Simulation summary

At the transition-state theory on optB88-vdW//r2SCAN+rVV10 level, bis(ethylbenzene)molybdenum adsorbed on a full inhibitor layer of trimethoxy(propyl)silane (bound by Si(nPr)(OMe)3 → SiC5H13O2* + CH2O* + ½ H2; 2.0 per nm²), less one molecule per cell, on clean W(110) (1.48 nm² periodic slab, gas held at 10 Pa) (remark: not checked against measurements; the reference layer relaxed to a lower form; with estimated vibrations) shows a log10 of the equilibrium fractional coverage of the molecular (non-dissociated) precursor state at 250 °C, ignoring its reactions of -3.2. At the transition-state theory on optB88-vdW//r2SCAN+rVV10 level, bis(ethylcyclopentadienyl)ruthenium adsorbed on a full inhibitor layer of acetic acid (bound by AcOH → C2H3O2* + ½ H2; 5.6 per nm²) on clean (100)-oriented TiN surface (1.78 nm² periodic slab, gas held at 10 Pa) (remark: not checked against measurements; with estimated vibrations) shows a log10 of the equilibrium fractional coverage of the molecular (non-dissociated) precursor state at 250 °C, ignoring its reactions of -7.9. At the transition-state theory on optB88-vdW//r2SCAN+rVV10 level, (cyclopentadienyl)tris(dimethylamido)hafnium adsorbed on a full inhibitor layer of pivalic acid (bound by tBuCOOH → C5H9O2* + ½ H2; 3.8 per nm²), less one molecule per cell, on clean Ru(0001) (1.57 nm² periodic slab, gas held at 10 Pa) (remark: not checked against measurements; with estimated vibrations) shows a log10 of the equilibrium fractional coverage of the molecular (non-dissociated) precursor state at 250 °C, ignoring its reactions of -6.9. At the transition-state theory on optB88-vdW//r2SCAN+rVV10 level, TiCl4 adsorbed on a full inhibitor layer of bis(dimethylamino)dimethylsilane (bound by SiMe2(NMe2)2 + H* → SiC4H12N* + C2H7N; 2.0 per nm²), less one molecule per cell, on amorphous TiO2 with 4.1 OH per nm² (1.46 nm² cell, gas at 10 Pa) (remark: not checked against measurements; one patch of a glass that a learned potential made; with estimated vibrations) shows a log10 of the equilibrium fractional coverage of the molecular (non-dissociated) precursor state at 250 °C, ignoring its reactions of -2.6. According to transition-state theory on ωB97M-V//r2SCAN+rVV10, H2O adsorbed on a full inhibitor layer of aniline (bound by aniline + OH* → C6H6N* + H2O; 3.9 per nm²) on amorphous Ta2O5 with 4.7×10¹⁴ OH/cm² (1.27 nm² periodic slab, gas held at 10 Pa) (remark: r2SCAN+rVV10 missed its lab check on layers' densities and losses; one patch of a glass that a learned potential made; the slab has a lower form) has a log10 of the equilibrium fractional coverage of the molecular (non-dissociated) precursor state at 250 °C, ignoring its reactions of -4.1. At the transition-state theory on HSE06-D3(BJ)//r2SCAN+rVV10 level, MoCl5 adsorbed on a full inhibitor layer of trimethoxy(propyl)silane (bound by Si(nPr)(OMe)3 + H* → SiC5H13O2* + CH4O; 2.8 per nm²), less one molecule per cell, on amorphous SiO2 with 4.1×10¹⁴ OH/cm² (1.45 nm² periodic slab, gas held at 10 Pa) (remark: not checked against measurements; one patch of a glass that a learned potential made; the slab has a lower form; with estimated vibrations) shows a log10 of the equilibrium fractional coverage of the molecular (non-dissociated) precursor state at 400 °C, ignoring its reactions of -5.1. At the transition-state theory on ωB97M-V//r2SCAN+rVV10 level, MoO2Cl2 adsorbed on a full inhibitor layer of bis(dimethylamino)dimethylsilane (bound by SiMe2(NMe2)2 + H* → SiC4H12N* + C2H7N; 1.8 per nm²), less one molecule per cell, on amorphous Al2O3 with 7.2×10¹⁴ OH/cm² (1.11 nm² periodic slab, gas held at 10 Pa) (remark: not checked against measurements; one patch of a glass that a learned potential made; the slab has a lower form; with estimated vibrations) shows a log10 of the equilibrium fractional coverage of the molecular (non-dissociated) precursor state at 400 °C, ignoring its reactions of -3.3. According to transition-state theory on optB88-vdW//r2SCAN+rVV10, tetrakis(tert-butoxo)hafnium adsorbed on a full inhibitor layer of butanethiol (bound by BuSH → C4H9S* + ½ H2; 6.1 per nm²) on bare Cu(111) (1.48 nm² cell, gas at 10 Pa) (remark: not checked against measurements; with estimated vibrations) has a log10 of the equilibrium fractional coverage of the molecular (non-dissociated) precursor state at 250 °C, ignoring its reactions of -9.2. At the transition-state theory on rev-vdW-DF2//r2SCAN+rVV10 level, (cyclopentadienyl)tris(dimethylamido)hafnium adsorbed on a full inhibitor layer of CF3COOH (bound by CF3COOH + OH* → C2O2F3* + H2O; 4.2 per nm²) on amorphous HfO2 with 6.7×10¹⁴ OH/cm² (1.19 nm² periodic slab, gas held at 10 Pa) (remark: not checked against measurements; one patch of a glass that a learned potential made; with estimated vibrations) shows a log10 of the equilibrium fractional coverage of the molecular (non-dissociated) precursor state at 250 °C, ignoring its reactions of -10.8. At the transition-state theory on rev-vdW-DF2//r2SCAN+rVV10 level, tetrakis(dimethylamido)hafnium adsorbed on a full inhibitor layer of acetylacetone (enol) (bound by Hacac + NH2* → C5H7O2* + NH3; 3.4 per nm²), less one molecule per cell, on a-Si3N4 with 4.3 NH2/nm² and 4.3 NH/nm² (1.16 nm² periodic slab, gas held at 10 Pa) (remark: not checked against measurements; one patch of a glass that a learned potential made; the slab has a lower form; with estimated vibrations) shows a log10 of the equilibrium fractional coverage of the molecular (non-dissociated) precursor state at 250 °C, ignoring its reactions of -11.4. At the transition-state theory on r2SCAN+rVV10 level, MoO2Cl2 adsorbed on a full inhibitor layer of butanal (bound by butanal → C4H7O* + ½ H2; 5.9 per nm²), less one molecule per cell, on clean Mo(110) (1.54 nm² periodic slab, gas held at 10 Pa) (remark: not checked against measurements; the adsorbed precursor is ionized, so this holds only at about one per cell; with estimated vibrations) shows a log10 of the equilibrium fractional coverage of the molecular (non-dissociated) precursor state at 400 °C, ignoring its reactions of -7.2. At the transition-state theory on r2SCAN+rVV10 level, dichlorobis(cyclopentadienyl)hafnium adsorbed on bare Pt(111) (1.07 nm² cell, gas at 10 Pa) (remark: a lower, reacted state exists; its electronic state is in doubt) shows a log10 of the equilibrium fractional coverage of the molecular (non-dissociated) precursor state at 250 °C, ignoring its reactions of 0.0.